First-principles data

MgZnO2 (Pmc21) with Al on 6.25% of the Mg sites (1.3×10²¹ cm⁻³), ordered alloy, periodic array of neutral dopants, at the undoped r2SCAN lattice, no spin-orbit coupling by TASK on r2SCAN geometries (remark: not checked against measurements) → theoretical forbidden energy gap of the dopant-free host 3.779 eV
InAs:N (F-43m, N_N = 5.6×10²⁰ cm⁻³, 3.12% of As sites), periodically repeated neutral impurity, at the pure host's r2SCAN+rVV10 lattice constants, SOC not included by DFT-r2SCAN (remark: not checked against measurements) → theoretical forbidden energy gap of the dopant-free host 0.134 eV
P-4m2 InAlP₂ doped with 1.4×10²¹ cm⁻³ C (12.5% of the Al sites), ordered alloy, periodic neutral dopants, undoped r2SCAN lattice, site symmetry m, no SOC by LAK on r2SCAN geometries (remark: not checked against measurements) → theoretical forbidden energy gap of the dopant-free host 2.325 eV
Si3Ge (P-4m2) with N on 1.56% of the Ge sites (1.9×10²⁰ cm⁻³), ordered alloy, periodic array of neutral dopants, at the undoped r2SCAN lattice, site symmetry m, no spin-orbit coupling by TASK on r2SCAN geometries (remark: not checked against measurements) → theoretical forbidden energy gap of the dopant-free host 0.756 eV
rutile GeO2 (P42/mnm) with Ta on 6.25% of the Ge sites (2.2×10²¹ cm⁻³), periodic array of neutral dopants, at the undoped r2SCAN lattice, no spin-orbit coupling by TASK on r2SCAN geometries (remark: not checked against measurements) → theoretical forbidden energy gap of the dopant-free host 3.378 eV
tungsten-doped 2H-MoS₂ (P63/mmc) at a doping level of 7.7×10²⁰ atoms/cm³ (4.17% Mo-site substitution), bulk layered compound, periodic impurities in the neutral charge state, lattice vectors from r2SCAN+rVV10 before doping, SOC off by LAK on r2SCAN+rVV10 geometries (remark: not checked against measurements) → theoretical forbidden energy gap of the dopant-free host 1.080 eV, theoretical E_LUMO − E_HOMO of the doped cell over the sampled k-points 1.077 eV
C-doped GaAlAs₂ (P-4m2, 6.25% of Ga sites substituted, 6.8×10²⁰ cm⁻³), ordered alloy, neutral dopants in a periodic supercell, undoped r2SCAN lattice parameters, without SOC by LAK on r2SCAN geometries (remark: not checked against measurements) → theoretical forbidden energy gap of the dopant-free host 1.811 eV